{"formula": "Cd3Hg2S4Te", "sg": "No. 44", "xc": "HSE06", "formation energy [eV per atom]": -0.5}
{"formula": "Co-Pt-Ni compound CoPt3Ni3", "sg": "No. 160", "xc": "r2SCAN", "remark": "doubtful: it includes the strain energy of another functional's geometry", "formation energy [eV per atom]": 0.0}
{"formula": "silver gold oxide AgAuO3", "sg": "No. 9", "xc": "SevenNet-l3i5 (machine-learned potential)", "formation energy [eV per atom]": 0.0}
{"formula": "Ag3PTe4", "sg": "No. 31", "xc": "LDA", "remark": "doubtful: it includes the strain energy of another functional's geometry", "formation energy [eV per atom]": 0.1}
{"formula": "LaCrCl5F", "sg": "No. 107", "xc": "optPBE-vdW", "formation energy [eV per atom]": -2.1}
{"formula": "Sc-Zr-Fe compound ScZr2Fe", "sg": "No. 62", "xc": "AM05", "remark": "doubtful: it includes the strain energy of another functional's geometry", "formation energy [eV per atom]": -0.1}
{"formula": "magnesium aluminum hafnium oxide MgAl2HfO6", "sg": "No. 146", "xc": "WC", "remark": "doubtful: it includes the strain energy of another functional's geometry", "formation energy [eV per atom]": -3.1}
{"formula": "YNi4Sn6", "sg": "I-42m", "xc": "HSE06", "remark": "doubtful: it includes the strain energy of another functional's geometry", "formation energy [eV per atom]": -0.3}